Calculated properties

NbAlB3 (space group Cmcm) | r2SCAN meta-GGA | shear modulus: 146 GPa | Young's modulus: 363 GPa | Poisson ratio: 0.24 | density: 5.31 g/cm³ | hydrostatic bulk modulus: 227 GPa | universal anisotropy index: 0.73
monoclinic SrS3O10 (space group P2_1/c, no. 14) | r2SCAN meta-GGA | shear modulus: 14.4 GPa | Young's modulus: 36.2 GPa | Poisson ratio: 0.26 | density: 2.68 g/cm³ | hydrostatic bulk modulus: 23.8 GPa | universal anisotropy index: 0.63
monoclinic Pd2IrLa4 (space group C2/m, no. 12) | r2SCAN meta-GGA | shear modulus: 13.1 GPa | Young's modulus: 36.5 GPa | Poisson ratio: 0.39 | density: 7.93 g/cm³ | hydrostatic bulk modulus: 51.3 GPa | universal anisotropy index: 1.7
orthorhombic Be3LaP3 (space group Pnma, no. 62) | r2SCAN meta-GGA | shear modulus: 62.1 GPa | Young's modulus: 151 GPa | Poisson ratio: 0.22 | density: 3.75 g/cm³ | hydrostatic bulk modulus: 88.0 GPa | universal anisotropy index: 0.35
tetragonal Al2CuCr (space group P4/mmm, no. 123) | r2SCAN meta-GGA | shear modulus: 60.1 GPa | Young's modulus: 152 GPa | Poisson ratio: 0.26 | density: 5.19 g/cm³ | hydrostatic bulk modulus: 106 GPa | universal anisotropy index: 3.2
monoclinic In2ZnBa8 (space group C2/m, no. 12) | r2SCAN meta-GGA | shear modulus: 9.2 GPa | Young's modulus: 22.6 GPa | Poisson ratio: 0.23 | density: 4.57 g/cm³ | hydrostatic bulk modulus: 13.6 GPa | universal anisotropy index: 0.48
monoclinic In5Ni2Y4 (space group P2/m, no. 10) | r2SCAN meta-GGA | shear modulus: 34.2 GPa | Young's modulus: 87.9 GPa | Poisson ratio: 0.29 | density: 6.77 g/cm³ | hydrostatic bulk modulus: 67.9 GPa | universal anisotropy index: 0.37
monoclinic MnNiO2F2 (space group P2/c, no. 13) | r²SCAN+U | shear modulus: 76.7 GPa | Young's modulus: 197 GPa | Poisson ratio: 0.29 | density: 5.03 g/cm³ | hydrostatic bulk modulus: 153 GPa | universal anisotropy index: 0.40
monoclinic VNbSi4 (space group P2, no. 3) | r2SCAN meta-GGA | shear modulus: 153 GPa | Young's modulus: 358 GPa | Poisson ratio: 0.17 | density: 5.21 g/cm³ | hydrostatic bulk modulus: 183 GPa | universal anisotropy index: 0.06
monoclinic copper nickel tin sulfide (space group C2, no. 5) | r2SCAN meta-GGA | shear modulus: 28.8 GPa | Young's modulus: 76.7 GPa | Poisson ratio: 0.33 | density: 4.71 g/cm³ | hydrostatic bulk modulus: 75.6 GPa | universal anisotropy index: 1.1
cubic Ga12FeSc4 (space group Im-3m, no. 229) | r2SCAN meta-GGA | shear modulus: 50.7 GPa | Young's modulus: 128 GPa | Poisson ratio: 0.27 | density: 6.28 g/cm³ | hydrostatic bulk modulus: 91.7 GPa | universal anisotropy index: 0.04
tetragonal Rh4CaAs2 (space group P4_2/mnm, no. 136) | r2SCAN meta-GGA | shear modulus: 60.9 GPa | Young's modulus: 163 GPa | Poisson ratio: 0.34 | density: 8.80 g/cm³ | hydrostatic bulk modulus: 171 GPa | universal anisotropy index: 0.50